KY2MnO5 (Immm) by r2SCAN+rVV10 => net magnetic moment μ 0.44 μB/atom
Ru4Rh3Ni (P-6m2), (11-20) surface, 5.4 Å film by PBEsol => net magnetic moment μ 0.10 μB/atom
RhCoPt2 (R-3m), (11-20) surface, 5.4 Å film by HSE06 => net magnetic moment μ 1.16 μB/atom
Tl2CrF6 (P-3m1) by r2SCAN => net magnetic moment μ 0.22 μB/atom
Ni10Au2InCo3 (Pmmm) by PBEsol => net magnetic moment μ 0.65 μB/atom
MnGa2O4 (C2/m), (010) surface, 6.0 Å film by HSE06 (remark: not the ground state) => net magnetic moment μ 0.71 μB/atom
CoPd2 (Immm), (001) surface, 16.2 Å film by BEEF-vdW => net magnetic moment μ 0.90 μB/atom
Fe4ZnGa (C2/m), (010) surface, 6.0 Å film by HSE06 => net magnetic moment μ 1.92 μB/atom
Co5Pt6Cu, (010) film, about 11 Å thick ({110} on the underlying tetragonal axes), with Fe for the outermost Co by HSE06 (remark: doubtful: the cells may be in different spin or electronic states, so their differences needn't come from the stated change) => net magnetic moment μ 1.35 μB/atom
MgMnTeSe (Pmm2) by WC => net magnetic moment μ 1.25 μB/atom
Mn2Fe5Al (I4/mmm), (100) surface, 7.7 Å film by PBEsol => net magnetic moment μ 1.47 μB/atom
YFeF6 (C2/m), sheet, 2 layers by LDA => net magnetic moment μ 0.62 μB/atom